[r²SCAN] Y2Ir3ZnGe4 in P-4m2: average Bader charge of Y = 1.80 e, average Bader charge of Ir = -1.39 e, average Bader charge of Zn = 0.26 e, average Bader charge of Ge = 0.08 e
[r2SCAN shifted to the HSE06 gap] CsNdCr2O8 in P2/c (remark: 4f levels left out): photon energy at which the direct absorption coefficient reaches 1 μm⁻¹ = 4.42 eV, calculated absorption onset relative to the band gap = 0.04 eV, photon energy at which the direct absorption coefficient reaches 10 μm⁻¹ = 4.48 eV, α_dir(589 nm) = 0.00 per μm, photovoltaic efficiency limit of a 0.5 μm film from direct optical transitions = 0.0 %
[r2SCAN+rVV10] Y4GeSb2Se in P2/m: Re(ε) at 633 nm = 6.7, imaginary part of the dielectric function at 633 nm = 11
[r²SCAN] magnesium niobium sulfide (MgNb4S8) in P63/mmc: K0 = 66 GPa
[r2SCAN+U] zinc chromium fluoride (Zn2CrF6) in P21/c: m(Cr) = 3.12 μ_B
[r²SCAN] Ti-Ag-Au-In compound TiAgAuIn in I-4m2: 3d orbital population per Ti atom (occupied states) = 2.9, centre of gravity of the occupied Ti 3d states with respect to the Fermi energy = -1.88 eV, 4d orbital population per Ag atom (occupied states) = 9.8, centre of gravity of the occupied Ag 4d states with respect to the Fermi energy = -5.72 eV, 5d orbital population per Au atom (occupied states) = 9.6, centre of gravity of the occupied Au 5d states with respect to the Fermi energy = -5.49 eV
[r2SCAN+rVV10 shifted to the HSE06 gap] rubidium scandium indium sulfide (Rb3Sc2InS6) in C2/m: index of refraction at 589 nm for light polarized perpendicular to the ab-plane = 2.29, b-axis refractive index at 589 nm = 2.48, RI at 589 nm (along a) = 2.48
[r2SCAN+rVV10] KGdHgSe3 in Cmcm: magnitude of the Gd spin magnetic moment with spin-orbit coupling = 6.96 μ_B
[r²SCAN] double perovskite Ca2AlTaO6: second-order elastic constant C44 = 133 GPa, second-order elastic constant C55 = 121 GPa, second-order elastic constant C66 = 101 GPa, second-order elastic constant C15 = 5.3 GPa, second-order elastic constant C25 = 4.0 GPa, second-order elastic constant C35 = -6.3 GPa
[HSE06] lithium cerium nickel oxide (Li2CeNiO4) in I-4m2: calculated lowest direct bandgap = 3.95 eV
[r²SCAN] Nb-Rh-Pt compound NbRh5Pt6 in Immm: ρλ product along the least favorable axis = 10.4 ×10⁻¹⁶ Ω m²
[HSE06] La2ScTiO6 in P21/c: maximum absolute local magnetic moment on Ti (atomic-sphere integration) = 0.67 μ_B
[r²SCAN] thulium cobalt silicide (Tm5Co4Si14) in P21/c: net magnetisation without the 4f contribution = 1.31 μB per formula unit, μ₀M (excl. 4f moments) = 0.042 T, percent spin polarization at the Fermi level excluding 4f moments = 21
[r2SCAN shifted to the HSE06 gap] strontium cerium thorium nitride (Sr3CeTh2N6) in C2/m: calculated absorption onset relative to the band gap = 0.09 eV, photon energy at which the direct absorption coefficient reaches 10 μm⁻¹ = 2.40 eV, α_dir(589 nm) = 3.2 per μm, photovoltaic efficiency limit of a 0.5 μm film from direct optical transitions = 20.8 %
[r²SCAN] NaCuCdS2 in P3m1: calculated band gap = 0.44 eV
[r2SCAN+rVV10] La-In-Bi compound La5In2Bi2 in Cmce: heat of formation = -0.90 eV per atom